DFT results

Formula, Symmetry, Method, Real relative permittivity (n² − k²) at 633 nm, Imaginary part of the dielectric constant at a wavelength of 633 nm
Ta₅Nb₄Au, #123, DFT (r2SCAN), -5.9, 14